yttrium- and gallium-doped Pca2_1 ZrO2 with the two dopants on 6.25% and 6.25% of the cation sites respectively and 3.12% of the O sites vacant for charge compensation, zero stress, single Zr28Y2Ga2O62 SQS, single domain, axis 1 ∥ long axis, axis 3 ∥ P (fluorite reference) / r2SCAN+rVV10 (remark: functionals disagree widely) / clamped-ion piezoelectric constant e33: 0.56 C/m² / internal-strain part of the piezoelectric constant e33: -2.72 C/m²
Si, substitutional Zn, charge 0, spin 1, about C3v symmetry, nucleus: Zn with 4 Si at 2.34 to 2.45 Å, part of the defect and with the most spin / DD-PBE0 on HSE06 geometries (remark: the ground state is unsure; sensitive to the k-mesh; the isotropic part lacks core polarization) / isotropic ⁶⁷Zn hyperfine coupling a: -12.6 MHz / axial ⁶⁷Zn hyperfine coupling b (A∥ = a + 2b): -4.42 MHz
gaseous FCO, name: fluoroformyl radical / ωB97X-D3(BJ) / zero-point energy: 0.227 eV
gas-phase dissociative electron attachment e⁻ + GaMe(NMe2)2 → GaMe(NMe2)⁻ + NMe2 / r2SCAN-D4//ωB97X-D3(BJ) (remark: not checked against measurements) / thermochemical threshold energy at 0 K: 1.73 eV
vacant O site near the boundary between non-crystalline HfO2 and non-crystalline InGaZnO4, 2.0 Å into the amorphous InGaZnO4 from interface 2, total charge +1, reaction: H in the O vacancy → the vacancy + H on a nearby anion / r2SCAN meta-GGA (remark: one path at one site in one model; not checked against measurements) / reverse barrier: 1.57 eV
aqueous Ga(OH)2(H2O)-NHGa(OH)2(H2O) + Cl⁻ reaction (Ga–N cleavage, GaN cluster model), 3 extra explicit H2O, [etchant] = 1 M, direct, adduct-free alternative to the lowest pathway found / LC-ωPBE-D3(BJ)/SMD//B3LYP-D4 (remark: this method missed its lab check; the metal has fewer neighbors than in many solids, so may react far more easily than its film; the metal may hold too few waters; ωB97M-V's barriers on metals are below measured ones; forms with a further bridge, which can be much lower, were left out) / Gibbs energy barrier at 25 °C (largest rise from the reactants or any minimum reached first): 58.7 kJ/mol
one Fe atom on suspended single-layer 1H-WS2 with one O substituting for S on the upper side, at the energy maximum along the penetration reaction coordinate / r2SCAN+rVV10 / shortest Fe-S distance: 2.36 Å / deformation energy of the sheet: 4.53 eV
HCN(ads) on NiSi(111) with Ni/Si termination / RPBE//rev-vdW-DF2 (remark: the same calculation in rev-vdW-DF2 missed its lab check on binding energies) / harmonic free energy of adsorption at 10 Pa (200 °C): -0.03 eV / harmonic free energy of adsorption at 10 Pa (300 °C): 0.24 eV / harmonic free energy of adsorption at 10 Pa (400 °C): 0.51 eV
antiparallel bilayer of HfS2 on H-MoTe2 sliding from AbA BaC to AbA CbA stacking, stacking listed bottom to top, anions in uppercase, layers strained to a common in-plane lattice constant / rev-vdW-DF2 (remark: not checked against measurements; rough, as the gap is nearly or fully closed; sensitive to the choice of valence shells) / interlayer binding energy (in AbA CbA stacking): 21.49 meV/Å² / sliding barrier (out of AbA CbA stacking): 23.20 meV per unit cell / sliding barrier per area (out of AbA CbA stacking): 2.105 meV/Å² / sliding barrier (out of AbA BaC stacking): 9.00 meV per unit cell / peak interlayer shear stress (out of AbA CbA stacking): 464 MPa
adsorbed HCOOH on clean AlN(10-10), coverage 1.08 per nm², reacted: split into CHO2 (on Al) and H (on N), 1 O-H bond opened / rev-vdW-DF2//r2SCAN+rVV10 (remark: not checked against measurements; other products may be lower) / reactive adsorption energy from the gas (negative if exothermic): -4.01 eV
gas-to-solid reaction forming one Mo(s) from MoF5(g) and 5/2 CH3CH2OH(g), with 5/2 CH3CHO(g) and 5 HF(g) as by-products / RPBE//rev-vdW-DF2 (remark: this method missed its lab check, putting depositions too far uphill) / electronic reaction energy: 2.60 eV / reaction free energy with each gas at 1 bar (200 °C): -0.30 eV / reaction free energy with each gas at 1 bar (300 °C): -0.84 eV / reaction free energy with each gas at 1 bar (400 °C): -1.37 eV
bare Ru(0001), reaction Hf(NMe2)4 → Hf(NMe2)3* + NMe2* (Hf(NMe2)4 = tetrakis(dimethylamido)hafnium) at a full inhibitor layer of 1,3-dimethylimidazol-2-ylidene (bound by IMe → C5H7N2* + ½ H2; 3.8 per nm²), 1.57 nm² cell / r2SCAN+rVV10 (remark: not checked against measurements; from a constrained structure, not a true saddle) / transition-state energy (relative to the separated reactants): 6.52 eV / activation barrier (from the adsorbed state): 7.25 eV / shift of the transition-state energy by the inhibitor (inhibited less uninhibited surface, each at its best site): 9.71 eV
non-crystalline InGaZnO4, O atom (bonded to 2 Ga; to 1 In, 1 Ga and 1 Zn without the defect; 2.74 Å from the defect) at an O vacancy (charge +2; the missing O was bonded to 1 In and 2 Ga; nearest metals In at 2.1 Å, Ga at 2.6 Å, Ga at 2.7 Å, Ga at 2.8 Å and Zn at 3.0 Å) / HSE06 on r2SCAN geometries (remark: such values missed their lab check; a learned potential made the glass; includes a lasting rearrangement of the glass) / quadrupole coupling C_Q of ¹⁷O: -6.43 MHz
non-crystalline In–Ga–Zn oxide with [In]:[Ga]:[Zn] = 2:1:1, In atom (neighbours O at 2.03, 2.04, 2.14, 2.24 and 2.34 Å; nearest metal Ga at 3.03 Å), defect-free, melt-quenched sample 6 / r2SCAN meta-GGA (remark: not checked against measurements; a learned potential made the glass) / initial-state In 1s binding-energy shift (relative to its element's mean in the defect-free film): 0.00 eV
intermetallic CuAl2 (I4/mcm, #140), substrate-free layer, 3 nm thick, parallel to the (101) plane, 48 atomic layers, Al termination top and bottom, bulk-truncated d12(Al–Cu) = 0.34 Å / PBEsol on rescaled r2SCAN geometries / density of states at the Fermi level: 0.332 states/(eV atom)
TiN(111), with a full layer of NH in the places of the next N, reaction N-H* + N-TiCl3* → (N)2TiCl2* + HCl (later ligand exchange; following N-H* + TiCl4 → N-TiCl3* + HCl; the grafted Ti is bonded to one N and two NH of the surface), surface supercell of 0.93 nm² / r2SCAN+rVV10 (remark: this method missed its lab check on barriers) / activation barrier (from an intermediate): 0.63 eV / reverse barrier (from an intermediate): 0.43 eV / overall barrier (largest rise from any state to a later one, desorption included): 0.99 eV